Relaxed structures from a DFT study of the reaction AlCH3(g) → AlCH3* (adsorption of a growth species) on clean InN(10-10)

They can include metastable forms and reference structures, such as a clean host or a free molecule. Learned potentials proposed many of the starting structures, and made any amorphous part.

A slab (AlCH19In48N48), relaxed in r2SCAN+rVV10 with the first 48 atoms held:
117
Lattice="14.1508 0 0 0 11.4112 0 0 0 25" pbc="T T F"
H 0 5.147 6
H 3.538 5.147 6
H 7.075 5.147 6
H 10.613 5.147 6
H 0 10.852 6
H 3.538 10.852 6
H 7.075 10.852 6
H 10.613 10.852 6
H 0 2.487 6.701
H 3.538 2.487 6.701
H 7.075 2.487 6.701
H 10.613 2.487 6.701
H 0 8.193 6.701
H 3.538 8.193 6.701
H 7.075 8.193 6.701
H 10.613 8.193 6.701
In 0 0 7.658
In 3.538 0 7.658
In 7.075 0 7.658
In 10.613 0 7.658
N 0 2.165 7.658
N 3.538 2.165 7.658
N 7.075 2.165 7.658
N 10.613 2.165 7.658
In 0 5.706 7.658
In 3.538 5.706 7.658
In 7.075 5.706 7.658
In 10.613 5.706 7.658
N 0 7.87 7.658
N 3.538 7.87 7.658
N 7.075 7.87 7.658
N 10.613 7.87 7.658
In 1.769 2.853 8.68
In 5.307 2.853 8.68
In 8.844 2.853 8.68
In 12.382 2.853 8.68
N 1.769 5.018 8.68
N 5.307 5.018 8.68
N 8.844 5.018 8.68
N 12.382 5.018 8.68
In 1.769 8.558 8.68
In 5.307 8.558 8.68
In 8.844 8.558 8.68
In 12.382 8.558 8.68
N 1.769 10.723 8.68
N 5.307 10.723 8.68
N 8.844 10.723 8.68
N 12.382 10.723 8.68
N 1.782 2.148 10.722
N 5.281 2.127 10.686
N 8.87 2.126 10.686
N 12.368 2.148 10.722
In 5.255 5.677 10.691
In 8.896 5.677 10.691
N 1.774 7.825 10.711
N 5.3 7.845 10.706
N 8.851 7.845 10.706
N 12.377 7.825 10.711
In 1.77 11.37 10.739
In 5.285 11.366 10.727
In 8.866 11.366 10.727
In 12.381 11.37 10.739
In 1.78 5.644 10.768
In 12.371 5.644 10.768
N 7.075 4.938 11.569
In 0 2.842 11.713
In 3.559 2.85 11.739
In 7.076 2.779 11.657
In 10.591 2.85 11.741
In 0 8.546 11.705
In 3.534 8.545 11.723
In 10.617 8.545 11.723
In 7.075 8.604 11.658
N 7.075 10.735 11.736
N 0 5 11.803
N 0 10.705 11.768
N 3.533 10.702 11.785
N 10.617 10.702 11.785
N 3.577 5.013 11.863
N 10.574 5.013 11.863
In 7.076 5.72 13.479
N 7.077 2.129 13.705
N 7.075 7.84 13.738
N 0 2.126 13.809
N 3.584 2.168 13.837
N 10.565 2.168 13.838
N 0 7.82 13.8
N 3.567 7.796 13.824
N 10.584 7.796 13.823
In 7.076 11.391 13.839
In 0 5.666 13.923
In 0 11.371 13.884
In 3.539 11.401 13.889
In 10.612 11.402 13.89
In 10.536 5.65 13.992
In 3.616 5.65 13.992
In 1.775 2.993 14.584
In 12.375 2.992 14.584
In 1.779 8.7 14.56
In 5.318 8.741 14.558
In 8.833 8.739 14.558
In 12.371 8.7 14.56
In 5.377 2.845 14.764
In 8.774 2.843 14.774
N 1.775 10.726 14.817
N 12.375 10.726 14.818
N 5.321 10.764 14.824
N 8.83 10.762 14.825
N 1.805 5.022 14.863
N 8.575 5.022 14.95
N 12.346 5.022 14.864
N 5.577 5.02 14.95
Al 7.077 5.102 16.085
C 7.07 5.516 17.977
H 6.223 6.153 18.247
H 7.991 6.012 18.291
H 6.979 4.601 18.571

A slab (AlCH19In48N48), relaxed in r2SCAN+rVV10 with the first 48 atoms held:
117
Lattice="14.1508 0 0 0 11.4112 0 0 0 25" pbc="T T F"
H 0 5.147 6
H 3.538 5.147 6
H 7.075 5.147 6
H 10.613 5.147 6
H 0 10.852 6
H 3.538 10.852 6
H 7.075 10.852 6
H 10.613 10.852 6
H 0 2.487 6.701
H 3.538 2.487 6.701
H 7.075 2.487 6.701
H 10.613 2.487 6.701
H 0 8.193 6.701
H 3.538 8.193 6.701
H 7.075 8.193 6.701
H 10.613 8.193 6.701
In 0 0 7.658
In 3.538 0 7.658
In 7.075 0 7.658
In 10.613 0 7.658
N 0 2.165 7.658
N 3.538 2.165 7.658
N 7.075 2.165 7.658
N 10.613 2.165 7.658
In 0 5.706 7.658
In 3.538 5.706 7.658
In 7.075 5.706 7.658
In 10.613 5.706 7.658
N 0 7.87 7.658
N 3.538 7.87 7.658
N 7.075 7.87 7.658
N 10.613 7.87 7.658
In 1.769 2.853 8.68
In 5.307 2.853 8.68
In 8.844 2.853 8.68
In 12.382 2.853 8.68
N 1.769 5.018 8.68
N 5.307 5.018 8.68
N 8.844 5.018 8.68
N 12.382 5.018 8.68
In 1.769 8.558 8.68
In 5.307 8.558 8.68
In 8.844 8.558 8.68
In 12.382 8.558 8.68
N 1.769 10.723 8.68
N 5.307 10.723 8.68
N 8.844 10.723 8.68
N 12.382 10.723 8.68
N 1.784 2.148 10.723
N 5.28 2.127 10.685
N 8.87 2.127 10.686
N 12.368 2.148 10.723
In 5.255 5.676 10.691
In 8.896 5.676 10.691
N 1.774 7.825 10.711
N 5.299 7.845 10.706
N 8.851 7.845 10.706
N 12.377 7.825 10.711
In 1.77 11.371 10.739
In 5.285 11.366 10.727
In 8.866 11.367 10.727
In 12.381 11.371 10.739
In 1.78 5.643 10.768
In 12.37 5.643 10.768
N 7.075 4.939 11.569
In 0 2.842 11.713
In 3.562 2.849 11.743
In 7.075 2.78 11.656
In 10.59 2.85 11.742
In 0 8.546 11.704
In 3.534 8.545 11.722
In 10.617 8.545 11.722
In 7.075 8.603 11.655
N 7.075 10.734 11.734
N 0 5 11.802
N 0 10.705 11.767
N 3.533 10.703 11.785
N 10.617 10.703 11.785
N 3.577 5.013 11.862
N 10.574 5.013 11.863
In 7.075 5.72 13.479
N 7.074 2.125 13.699
N 7.076 7.841 13.735
N 0 2.125 13.809
N 3.59 2.168 13.841
N 10.562 2.168 13.841
N 0 7.819 13.799
N 3.566 7.794 13.822
N 10.584 7.794 13.822
In 7.075 11.39 13.836
In 0 5.666 13.922
In 0 11.371 13.884
In 3.54 11.402 13.89
In 10.611 11.401 13.89
In 3.618 5.647 13.992
In 10.532 5.647 13.993
In 1.778 2.992 14.582
In 12.374 2.993 14.582
In 1.78 8.7 14.557
In 5.318 8.739 14.553
In 8.832 8.74 14.553
In 12.371 8.699 14.558
In 5.384 2.838 14.783
In 8.767 2.839 14.776
N 1.776 10.725 14.816
N 12.375 10.725 14.816
N 5.321 10.76 14.824
N 8.829 10.761 14.824
N 1.805 5.021 14.862
N 5.575 5.02 14.944
N 8.575 5.018 14.945
N 12.345 5.022 14.862
Al 7.075 5.077 16.084
C 7.089 5.57 17.956
H 7.253 6.65 18.055
H 7.896 5.077 18.502
H 6.145 5.339 18.454

A slab (AlCH19In48N48), relaxed in r2SCAN+rVV10 with the first 48 atoms held:
117
Lattice="14.1508 0 0 0 11.4112 0 0 0 25" pbc="T T F"
H 0 5.147 6
H 3.538 5.147 6
H 7.075 5.147 6
H 10.613 5.147 6
H 0 10.852 6
H 3.538 10.852 6
H 7.075 10.852 6
H 10.613 10.852 6
H 0 2.487 6.701
H 3.538 2.487 6.701
H 7.075 2.487 6.701
H 10.613 2.487 6.701
H 0 8.193 6.701
H 3.538 8.193 6.701
H 7.075 8.193 6.701
H 10.613 8.193 6.701
In 0 0 7.658
In 3.538 0 7.658
In 7.075 0 7.658
In 10.613 0 7.658
N 0 2.165 7.658
N 3.538 2.165 7.658
N 7.075 2.165 7.658
N 10.613 2.165 7.658
In 0 5.706 7.658
In 3.538 5.706 7.658
In 7.075 5.706 7.658
In 10.613 5.706 7.658
N 0 7.87 7.658
N 3.538 7.87 7.658
N 7.075 7.87 7.658
N 10.613 7.87 7.658
In 1.769 2.853 8.68
In 5.307 2.853 8.68
In 8.844 2.853 8.68
In 12.382 2.853 8.68
N 1.769 5.018 8.68
N 5.307 5.018 8.68
N 8.844 5.018 8.68
N 12.382 5.018 8.68
In 1.769 8.558 8.68
In 5.307 8.558 8.68
In 8.844 8.558 8.68
In 12.382 8.558 8.68
N 1.769 10.723 8.68
N 5.307 10.723 8.68
N 8.844 10.723 8.68
N 12.382 10.723 8.68
N 1.789 2.138 10.706
N 5.307 2.134 10.697
N 8.824 2.138 10.707
N 12.382 2.129 10.705
In 1.766 5.649 10.737
In 8.847 5.65 10.737
In 5.307 5.653 10.731
In 12.382 5.651 10.738
N 1.764 7.835 10.704
N 5.307 7.833 10.698
N 8.849 7.835 10.704
N 12.382 7.837 10.705
In 1.77 11.374 10.731
In 5.307 11.378 10.718
In 8.843 11.374 10.731
In 12.382 11.364 10.744
In 0.009 2.836 11.697
In 10.604 2.836 11.697
In 3.568 2.871 11.734
In 7.045 2.871 11.735
In 3.538 8.516 11.694
In 7.075 8.516 11.694
In -0.001 8.557 11.695
In 10.614 8.557 11.695
N 3.538 5.025 11.764
N 7.076 5.025 11.764
N 10.615 4.992 11.765
N 14.149 4.992 11.765
N 0.009 10.712 11.782
N 3.555 10.675 11.756
N 7.058 10.675 11.757
N 10.604 10.712 11.782
In 3.475 0.02 13.779
In 7.138 0.02 13.78
N -0.001 2.114 13.789
N 3.558 2.146 13.769
N 7.055 2.146 13.77
N 10.614 2.115 13.789
N 0.005 7.824 13.778
N 3.554 7.807 13.797
N 7.059 7.807 13.797
N 10.608 7.824 13.778
In 3.584 5.603 13.902
In 7.029 5.603 13.902
In 0.007 5.663 13.877
In 10.606 5.663 13.877
In 0.005 11.375 13.906
In 10.609 11.375 13.906
In 1.787 3.004 14.53
In 8.826 3.004 14.53
In 12.382 3.011 14.542
In 1.774 8.691 14.545
In 8.839 8.691 14.545
In 12.382 8.696 14.546
In 5.307 8.663 14.561
N 5.306 4.89 14.821
N 1.773 5.027 14.819
N 8.84 5.027 14.819
N 12.382 5.032 14.818
N 1.803 10.717 14.841
N 8.811 10.717 14.841
N 12.382 10.715 14.836
N 5.307 10.742 14.877
In 5.306 2.814 15.049
Al 5.304 0.408 16.361
H 5.173 10.038 18.209
C 5.324 11.121 18.178
H 6.283 11.337 18.659
H 4.551 0.176 18.795

A slab (AlCH19In48N48), relaxed in r2SCAN+rVV10 with the first 48 atoms held:
117
Lattice="14.1508 0 0 0 11.4112 0 0 0 25" pbc="T T F"
H 0 5.147 6
H 3.538 5.147 6
H 7.075 5.147 6
H 10.613 5.147 6
H 0 10.852 6
H 3.538 10.852 6
H 7.075 10.852 6
H 10.613 10.852 6
H 0 2.487 6.701
H 3.538 2.487 6.701
H 7.075 2.487 6.701
H 10.613 2.487 6.701
H 0 8.193 6.701
H 3.538 8.193 6.701
H 7.075 8.193 6.701
H 10.613 8.193 6.701
In 0 0 7.658
In 3.538 0 7.658
In 7.075 0 7.658
In 10.613 0 7.658
N 0 2.165 7.658
N 3.538 2.165 7.658
N 7.075 2.165 7.658
N 10.613 2.165 7.658
In 0 5.706 7.658
In 3.538 5.706 7.658
In 7.075 5.706 7.658
In 10.613 5.706 7.658
N 0 7.87 7.658
N 3.538 7.87 7.658
N 7.075 7.87 7.658
N 10.613 7.87 7.658
In 1.769 2.853 8.68
In 5.307 2.853 8.68
In 8.844 2.853 8.68
In 12.382 2.853 8.68
N 1.769 5.018 8.68
N 5.307 5.018 8.68
N 8.844 5.018 8.68
N 12.382 5.018 8.68
In 1.769 8.558 8.68
In 5.307 8.558 8.68
In 8.844 8.558 8.68
In 12.382 8.558 8.68
N 1.769 10.723 8.68
N 5.307 10.723 8.68
N 8.844 10.723 8.68
N 12.382 10.723 8.68
N 1.783 2.148 10.715
N 5.306 2.131 10.689
N 8.829 2.149 10.714
N 12.382 2.129 10.708
In 1.78 5.645 10.743
In 8.833 5.645 10.743
In 5.307 5.66 10.728
In 12.383 5.654 10.749
N 1.763 7.82 10.683
N 5.306 7.833 10.697
N 8.849 7.819 10.684
N 12.382 7.832 10.704
In 1.761 11.378 10.734
In 5.307 11.369 10.726
In 8.852 11.378 10.733
In 12.382 11.353 10.74
In 3.574 2.805 11.743
In 7.038 2.806 11.744
In 0.004 2.852 11.695
In 10.609 2.852 11.696
In 0.005 8.532 11.697
In 10.607 8.531 11.697
In 3.529 8.586 11.659
In 7.084 8.585 11.661
N 3.534 10.729 11.742
N 7.08 10.728 11.743
N 0.01 5.005 11.789
N 3.565 4.97 11.794
N 7.047 4.971 11.794
N 10.604 5.005 11.789
N 0.002 10.691 11.766
N 10.61 10.692 11.765
N 3.425 7.875 13.682
N 7.188 7.875 13.683
N 0.003 2.127 13.779
N 3.616 2.057 13.802
N 6.996 2.059 13.802
N 10.609 2.125 13.778
In 3.476 5.748 13.821
In 7.136 5.747 13.823
N 10.618 7.803 13.79
N 14.145 7.801 13.79
In 0.023 5.645 13.922
In 10.59 5.647 13.919
In 3.584 11.273 13.884
In 7.031 11.274 13.885
In 10.618 11.383 13.873
In 14.145 11.385 13.875
In 1.823 2.925 14.527
In 8.791 2.926 14.527
In 12.38 3 14.547
In 12.383 8.702 14.535
In 1.732 8.763 14.534
In 8.881 8.761 14.537
In 5.306 8.374 14.635
N 1.82 4.951 14.849
N 8.795 4.953 14.847
N 12.381 5.019 14.846
N 5.307 10.472 14.787
N 12.382 10.724 14.819
N 1.765 10.78 14.844
N 8.848 10.78 14.846
In 5.307 2.671 14.972
N 5.305 6.033 15.014
Al 5.293 4.929 16.419
C 5.289 5.291 18.322
H 6.284 5.614 18.641
H 4.595 6.101 18.559
H 5.019 4.42 18.92
